Simulation summary

With r2SCAN meta-GGA, we obtain for SrLa2Cu2O6 in I4/mmm a ΔH_f of -2.53 eV atom⁻¹.